{"formula": "WAl3", "sg": "I4/mmm", "xc": "r2SCAN meta-GGA", "remark": "without LO-TO splitting", "highest zone-center phonon [cm-1]": 384}
{"formula": "LuIn3", "sg": "Pm-3m", "xc": "GGA-PBE", "remark": "without LO-TO splitting", "highest zone-center phonon [cm-1]": 135}
{"formula": "GeBi2Te4", "case": "2D slab", "xc": "GGA-PBEsol", "remark": "without LO-TO splitting", "highest zone-center phonon [cm-1]": 181}
{"formula": "MoPb2", "sg": "P6222", "xc": "PET-MAD-S 1.6 (machine-learned potential)", "remark": "without LO-TO splitting", "highest zone-center phonon [cm-1]": 156}